Compound	Space group	Method	Remark	Highest zone-center phonon [cm-1]
Pb2Sb2STe4	No. 160	LDA	without LO-TO splitting	202
TaCo2Ni	No. 123	PBEsol	without LO-TO splitting	271